Simulation summary

Task: estimate the PBEsol result for In2AlNAs2 (space group P3m1).
Answer: formation energy -0.05 eV per atom

Q: What does PBEsol give for Ba2AuO2Cl (space group R-3m)?
A: The formation energy is -2.14 eV per atom.

Q: What does TPSS give for CaLaPdAu (space group Amm2) (remark: doubtful: it includes the strain energy of another functional's geometry)?
A: The formation energy is -0.73 eV per atom.

Task: estimate the HSE06 result for ordered Mg0.75Hg0.25S0.75Se0.25 (space group Cm).
Answer: formation energy -1.21 eV per atom

Task: estimate the HSE06 result for Sn3CuO4 (space group Amm2) (remark: doubtful: it includes the strain energy of another functional's geometry).
Answer: formation energy -0.96 eV per atom

Task: estimate the rVV10 result for Sn2Sb2Te5 (space group P-3m1).
Answer: formation energy -0.20 eV per atom

Task: estimate the r2SCAN result for NbPd6Sn (space group P4/mmm).
Answer: formation energy -0.46 eV per atom

Task: estimate the PBEsol result for tricopper silicide (space group Pmm2).
Answer: formation energy -0.06 eV per atom
In experiments on Cu3Si (phase not stated), the formation enthalpy is -13.6 kJ/mol, or -0.0352 eV/atom.

Task: estimate the LDA result for VInSbF6 (space group P3) (remark: doubtful: it includes the strain energy of another functional's geometry).
Answer: formation energy -2.22 eV per atom

Task: estimate the PET-OMat-S (machine-learned potential) result for Pd5AgS (space group P4/mmm).
Answer: formation energy -0.13 eV per atom

Q: What does RPA@r²SCAN give for RhPdAs (space group F-43m) (remark: doubtful: it includes the strain energy of another functional's geometry)?
A: The formation energy is -0.36 eV per atom.

Task: estimate the LDA result for lithium thiogallate (space group I-42d).
Answer: formation energy -1.11 eV per atom

Task: estimate the PBEsol result for Mg4ZnTe5 (space group I-4m2).
Answer: formation energy -0.73 eV per atom

Task: estimate the PET-OMAD-S (machine-learned potential) result for Rb2H2S (space group I4/mmm).
Answer: formation energy -0.62 eV per atom

Q: What does optB88-vdW give for InCrO2 (space group R-3m) (remark: doubtful: it includes the strain energy of another functional's geometry)?
A: The formation energy is -1.72 eV per atom.

Q: What does PET-OMat-S+D3(BJ) (machine-learned potential) give for Ca6SSe5 (space group C2/m)?
A: The formation energy is -2.13 eV per atom.

Task: estimate the TM result for Fe2Ga2Ge (space group P-3m1) (remark: not the ground state).
Answer: formation energy -0.16 eV per atom

Q: What does BEEF-vdW give for ordered Hf0.25Zr0.75Cl2 (space group R3m)?
A: The formation energy is -1.71 eV per atom.

Q: What does PET-OMAD-S (machine-learned potential) give for InGa2SbAs2 (space group Imm2)?
A: The formation energy is -0.19 eV per atom.

Q: What does MACE-MPA-0 (machine-learned potential) give for Cr3WCu4Al4 (space group I4mm)?
A: The formation energy is -0.12 eV per atom.

Q: What does PBEsol give for BaAuSi (space group P-6m2)?
A: The formation energy is -0.62 eV per atom.

Task: estimate the AM05 result for PdPtAu2Cu2In2 (space group C222) (remark: doubtful: it includes the strain energy of another functional's geometry).
Answer: formation energy -0.25 eV per atom

Q: What does PET-OMat-S (machine-learned potential) give for Ca3Cd2As4 (space group C2/m)?
A: The formation energy is -0.77 eV per atom.

Task: estimate the RPA@r²SCAN result for Sr2SnPbSi (space group Pm).
Answer: formation energy -0.40 eV per atom

Task: estimate the vdW-DF3-opt1 result for SrAuZn2Sn (space group I4mm) (remark: doubtful: it includes the strain energy of another functional's geometry).
Answer: formation energy -0.47 eV per atom

Q: What does SevenNet-l3i5 (machine-learned potential) give for Ag4Co (space group I4/m)?
A: The formation energy is 0.28 eV per atom.

Q: What does r2SCAN give for SrEuIr4Ge4 (space group Cmmm)?
A: The formation energy is -0.75 eV per atom.

Task: estimate the MS-PBEl result for Zr5Cd (space group P4/mmm).
Answer: formation energy -0.06 eV per atom

Q: What does vdW-DF2 give for Hf2ZrS6 (space group Cm) (remark: doubtful: it includes the strain energy of another functional's geometry)?
A: The formation energy is -1.80 eV per atom.

Task: estimate the optB86b-vdW result for Cu2HgPbTe4 (space group I-42m) (remark: doubtful: it includes the strain energy of another functional's geometry).
Answer: formation energy -0.04 eV per atom

Q: What does vdW-DF give for RbK2I3 (space group P-3m1)?
A: The formation energy is -1.97 eV per atom.

Task: estimate the PBEsol result for TiNbAl (space group Imm2).
Answer: formation energy -0.23 eV per atom